Calculated properties

| Formula | Space group | Case | Theory | Depairing current density without defects [MA/cm²] |
|---|---|---|---|---|
| Sb1 Sc5 Se5 | Cm | spin-orbit: if heavy | derived from Eliashberg theory (on r2SCAN's linear response, with PBEsol's spin-orbit correction) | 0.00 |